Simulation summary

Crystal	Space group	System	Method	Calculated band gap [eV]
stannite-type CuZn2InSe4	-	-	HSE	1.44
KScTa2O7	I-4m2	-	HSE	3.70
ordered Mg0.75Zn0.25S	P-43m	start: r²SCAN	GW (G0W0@r2SCAN)	4.95
barium gallium tin hydride Ba3GaSnH5	R3m	-	HSE	1.02
barium magnesium arsenide BaMg2As2	I4/mmm	-	HSE	1.08
RbAu	Fm-3m	-	r2SCAN+rVV10	2.35
TlBrO3	R3m	-	HSE	4.54
CaBeSiO4	P1	-	evGW0	8.86